DFT results

wurtzite Al0.75Sc0.25N with Mg on 12.5% of the cation sites and compensating vacancies on 4.17% of the N sites, stress-free, one quasi-random Al30Sc12Mg6N46 cell, single domain by DFT (r2SCAN) (remark: not checked against measurements) => elastic modulus C11 269 GPa, elastic modulus C12 131 GPa, elastic modulus C13 112 GPa, elastic modulus C33 186 GPa, elastic modulus C44 89 GPa
GaN (wurtzite), O content 12.5% of anion sites, compensating cation vacancies 4.17% of cation sites, stress-free, Ga46N42O6 cell, single domain by hybrid DFT (HSE06) (remark: not checked against measurements) => elastic modulus C11 329 GPa, elastic modulus C12 122 GPa, elastic modulus C13 89 GPa, elastic modulus C33 362 GPa, elastic modulus C44 91 GPa
La-doped polar orthorhombic Hf0.75Zr0.25O2 (Pca2₁) with La on 6.25% of cation sites and charge-compensating vacancies on 1.56% of O sites, stress-free, one quasi-random Hf23Zr7La2O63 cell, single domain, axis 1 the long one and 3 along the polarization as counted from fluorite by DFT (LDA) (remark: not checked against measurements) => elastic modulus C11 386 GPa, elastic modulus C22 376 GPa, elastic modulus C33 370 GPa, elastic modulus C23 132 GPa, elastic modulus C13 128 GPa, elastic modulus C12 157 GPa
AlN (wurtzite), Sc content 41.7% of all cation sites, adjacent basal planes filled in turn by Sc, stress-free, Al28Sc20N48 cell, single domain by r²SCAN+rVV10 => elastic modulus C11 296 GPa, elastic modulus C12 126 GPa, elastic modulus C13 131 GPa, elastic modulus C33 240 GPa, elastic modulus C44 73 GPa
wurtzite Al0.75Sc0.25N with 4.17% Zn and 4.17% Zr on the cation sublattice, stress-free, one quasi-random Al32Sc12Zr2Zn2N48 cell, single domain by DFT (LDA) (remark: not checked against measurements) => elastic modulus C11 311 GPa, elastic modulus C12 155 GPa, elastic modulus C13 139 GPa, elastic modulus C33 209 GPa, elastic modulus C44 95 GPa
Co-doped polar orthorhombic Hf0.5Zr0.5O2 (Pca2₁) with Co on 3.12% of cation sites and charge-compensating vacancies on 1.56% of O sites, stress-free, one quasi-random Zr16Hf15CoO63 cell, single domain, axis 1 the long one and 3 along the polarization as counted from fluorite by hybrid DFT (HSE06) (remark: not checked against measurements) => elastic modulus C11 345 GPa, elastic modulus C22 396 GPa, elastic modulus C33 398 GPa, elastic modulus C23 128 GPa, elastic modulus C13 100 GPa, elastic modulus C12 130 GPa
wurtzite AlN with Hf on 6.25% of the cation sites and compensating vacancies on 2.08% of the cation sites, stress-free, one quasi-random Al44Hf3N48 cell, single domain by hybrid DFT (HSE06) (remark: not checked against measurements) => elastic modulus C11 368 GPa, elastic modulus C12 139 GPa, elastic modulus C13 112 GPa, elastic modulus C33 323 GPa, elastic modulus C44 112 GPa
wurtzite AlN with 8.33% Ca and 8.33% Si on the cation sublattice, (0001) film at -2% biaxial strain, one quasi-random Al40Ca4Si4N48 cell, single domain by r²SCAN+rVV10 (remark: not checked against measurements) => elastic modulus C11 388 GPa, elastic modulus C12 157 GPa, elastic modulus C13 115 GPa, elastic modulus C33 382 GPa, elastic modulus C44 94 GPa